Simulation summary

Q: What does PBEsol give for Ti6IrBi (Pm-3) (+1.5% biaxial strain in the (001) plane) (remark: without LO-TO splitting)?
A: The ω_max(Γ) is 306 1/cm.

Task: estimate the PET-OMat-S (machine-learned potential) result for Ta2V (P4/nmm) (on the lattice of Ta2Mo) (remark: without LO-TO splitting).
Answer: ω_max(Γ) 191 1/cm